| Compound | Space group | Case | Method | Remark | Result |
|---|---|---|---|---|---|
| InAs(110) clean surface | - | reaction H2S → SH* + H* (dissociative adsorption), cell cross-section 1.57 nm² parallel to the surface | ωB97M-V//r2SCAN+rVV10 | not checked against measurements | energy of adsorption before reaction, with negative values for bound states -0.73 eV; energy of the product relative to the separated reactants 0.17 eV; E_rxn at the most stable site found (product vs. separated reactants) -0.86 eV |
| antipolar orthorhombic (Pbca) Hf0.75Zr0.25O2 with Ti on 6.25% of the cation sites | - | stress-free, one quasi-random Hf23Zr7Ti2O64 cell | LDA | not checked against measurements | energy relative to the polar o-phase (Pca2_1) -16.1 meV per formula unit |
| amorphous In-Ga-Zn oxide (In:Ga:Zn = 3:2:1) | - | O atom (bonded to 3 In and 1 Ga; 3.45 Å from the defect) at interstitial H (charge +1; as a hydroxyl; nearest metals Ga at 2.4 Å, In at 2.6 Å, Ga at 2.7 Å, Ga at 2.7 Å and In at 3.2 Å) | r²SCAN | not checked against measurements; a learned potential made the glass; without the cell's charged background, about 0.2 eV higher per unit of positive charge; with the core hole its sign may differ | O 1s binding energy shift in the initial-state approximation, relative to the O mean in the pristine film -0.29 eV; initial-state contribution to the O 1s binding energy shift, referenced to the same atom with no defect present 0.34 eV |
| Zn4SeS3 | P-43m | B on Zn's site, an ordered alloy | r²SCAN | - | net atomic charge of B from Bader analysis, defect charge state +1 1.30 e; net atomic charge of B from Bader analysis, defect charge state -1 0.76 e |
| vapor-phase abstraction reaction of RhH(CO)4 with chlorine atoms producing Rh(CO)4 and HCl | - | - | ωB97M-V//ωB97X-D3(BJ) | this method missed its lab check on transition metals' reaction enthalpies | enthalpy change from reactants to products at 298 K -143.1 kJ mol⁻¹; reaction Gibbs energy ΔrG at 100 °C and 1 bar -153.3 kJ mol⁻¹; reaction Gibbs energy ΔrG at 200 °C and 1 bar -155.9 kJ mol⁻¹; reaction Gibbs energy ΔrG at 300 °C and 1 bar -158.3 kJ mol⁻¹; reaction Gibbs energy ΔrG at 400 °C and 1 bar -160.7 kJ mol⁻¹ |
| α-cristobalite SiO2(101) with 4.9 single silanols per nm² | - | band of the O-H stretch of weakly hydrogen-bonded OH bonded to Si (the lower in wavenumber of 2 such; one mode per cell) at the reacting site before the step O-SiMe3* + HfCl4 → O-HfCl3* + SiMe3Cl (earlier: SiMe3(NMe2) binds at O-H and loses NMe2 as HNMe2), 1.6 nm² cell | PBEsol | not checked against measurements | surface-normal component of the infrared intensity per cell 11 km/mol |
| complex of SnHCl with Al(CH3)2Cl formed when SnCl2 and AlH(CH3)2 exchange ligands in the gas phase | - | S = 0 | PW6B95-D3(BJ)//ωB97X-D3(BJ) | not checked against measurements | relative enthalpy ΔH at 298 K (isolated reactants taken as zero) -148.3 kJ mol⁻¹ |
| polar o-HfO2 co-doped on the cation sublattice with Ca (6.25%) and Nb (12.5%) | - | no applied stress, one SQS realization with cell contents Hf26Nb4Ca2O64 | r2SCAN+rVV10 | - | effective number of nearest neighbors of Nb 6.3; d_mean(Nb), bond length 2.038 angstrom; effective number of nearest neighbors of Hf 6.7; d_mean(Hf), bond length 2.128 angstrom; effective number of nearest neighbors of Ca 6.8; d_mean(Ca), bond length 2.292 angstrom |
| Cl diffusion along the coincidence interface of Rh(111) with TiN(001) | - | coincidence-site match of 16:11 surface cells, θ = 4.3°, TiN strain 2.4%, -0.8% | PBEsol | the same calculation in r2SCAN missed its lab check; an idealized interface | substitutional Cl energy relative to the most stable Cl site there 0.00 eV; ΔE(Cl_Rh–V_Rh) vs. the lowest-energy Cl configuration there 0.01 eV |
| amorphous 4:1:1 indium-gallium-zinc oxide | - | O atom (of a hydroxyl; neighbours Ga at 2.21 Å (which has 5 O), In at 2.22 Å (5 O), In at 2.32 Å (5 O); H at 0.979 Å; 0.98 Å from the defect) at an O vacancy holding two H (charge +2; as one H on metal and a hydroxyl; the missing O was bonded to 3 In; nearest metals In at 2.1 Å, In at 2.1 Å, In at 2.2 Å, In at 3.0 Å and In at 3.5 Å) | HSE06 on r2SCAN geometries | such values missed their lab check; a learned potential made the glass; the structure isn't a minimum in HSE06 | C_Q (e²qQ/h) of ¹⁷O -5.30 MHz; electric field gradient asymmetry parameter 0.64 |
| saddle point for the gas-phase HfI4 + In(CH3)3 → Hf(CH3)I3 + In(CH3)2I ligand-exchange reaction | - | singlet PES, step 1/2 | ωB97X-D3(BJ) | - | d(In–I) for the bond formed by the reaction 3.09 angstrom; bond order (Mayer) of the In–I bond formed on going from reactants to products 0.23 |
| monoclinic gallia | - | (Ge_Ga + Mg_Ga) complex, charge 0, on the Ga site with 4 O at 1.84 to 1.87 Å and the Ga site with 6 O at 1.94 to 2.07 Å, atom: O with 1 Ge at 1.74 Å, 1 Ga at 1.98 Å and 1 Mg at 2.08 Å, 1.7 Å from the defect | PBEsol ΔSCF on r2SCAN geometries | such values missed their lab check | O 1s core-level shift relative to the same site in the perfect crystal 0.30 eV; O 1s core-level shift with respect to the site-averaged pristine bulk value 0.09 eV |